GGA-PBEsol predicts that Mo substituting for Ru in SrRuIrSi2 [I-4m2] (1 in 5) has an electronic DOS in a window of about ±0.4 eV centered on the Fermi energy of 0.453 states/eV per atom. LDA+U+SOC predicts that La substituting for Mo in 2H-MoS2 [P63/mmc] (1 in 8) has a theoretical E_LUMO − E_HOMO of 0.000 eV. rVV10 gives NbPtS₃Te [#6] an electronic DOS in a window of about ±0.4 eV centered on the Fermi energy of 0.440 states/eV per atom, a Voigt–Reuss–Hill shear modulus of 26.47 GPa, a VRH-averaged elastic modulus E of 67.26 GPa and a Poisson's ratio νH in the Hill approximation of 0.270. DFT-LDA gives MgAg₂GeO₄ [#82] a V/N of 13.2 Å^3/atom. GGA-PBEsol gives a Nb substitutional on Cr in CrPt₆In [#123] (site fraction 1/4) a substitution energy E_sub of -2.35 eV. DFT-LDA predicts that FePt₄Pd₄ [#139] (remark: doubtful: it includes the strain energy of another functional's geometry) has an E_form of -0.06 eV per atom. DFT-LDA predicts that MoRh [P4/mmm] (remark: doubtful: it includes the strain energy of another functional's geometry) has an E_form of -0.20 eV per atom. HSE gives the (0001) surface of Sc4Co2Au [R-3m] (7.1 Å film) an electronic DOS in a window of about ±0.2 eV centered on the Fermi energy of 0.527 states/eV per atom.